Ag3ReI2Br6 in C2/m; r2SCAN+rVV10; ΔHf: -0.35 eV atom⁻¹
Sr2Pt3Al4Ge in P-4m2; DFT (r2SCAN); ΔHf: -0.90 eV atom⁻¹